Calculated properties

Within r2SCAN+rVV10 with HSE06 band edges, CaSe (100) covered by β-MoTe2 (001) (remark: this method failed a lab check: a barrier's change between two metals on one substrate) is found to have a barrier height Φ_Bn of 2.34 eV and a barrier height Φ_Bp of 0.509 eV.
Within r2SCAN+rVV10 with HSE06 band edges, I4/mmm In(101) on F-43m BP(111)B, fit 2 (remark: this method failed a lab check: a barrier's change between two metals on one substrate) is found to have a barrier height Φ_Bn of 1.29 eV and a barrier height Φ_Bp of 0.659 eV.
Within r2SCAN+rVV10 with HSE06 band edges, Fm-3m LuS(100) on R3c ZnSnO3(11-20) (remark: this method failed a lab check: a barrier's change between two metals on one substrate) is found to have a barrier height Φ_Bn of -0.277 eV and a barrier height Φ_Bp of 3.42 eV.
Within r2SCAN+rVV10 with HSE06 band edges, Na2Te (111) covered by HfTe2 (0001) (remark: this method failed a lab check: a barrier's change between two metals on one substrate) is found to have a barrier height Φ_Bn of 2.55 eV and a barrier height Φ_Bp of 0.172 eV.